| compound | symmetry | theory | result |
|---|---|---|---|
| Sn3N4 | R-3m | r2SCAN | directionally averaged hole effective mass (harmonic mean) 0.116 m_e |
| BaPbSn2F8 | Imm2 | HSE06 | directionally averaged hole effective mass (harmonic mean) 2.079 m_e; Γ-point frequency of the computational cell's topmost phonon branch 371.9 cm-1; enthalpy of mixing ΔH_mix from the Amm2 end members BaSnF4 and PbSnF4 2.960 meV/atom |
| BaCa2Sb2 | P-3m1 | GLLB-SC | directionally averaged hole effective mass (harmonic mean) 0.570 m_e |
| Lu2SSeH2 | P-3m1 | PBEsol | directionally averaged hole effective mass (harmonic mean) 0.181 m_e; arithmetic mean of the Voigt and Reuss shear moduli 79.89 GPa; E_Hill 188.7 GPa; elastic constant C11 206.0 GPa; elastic constant C12 52.30 GPa |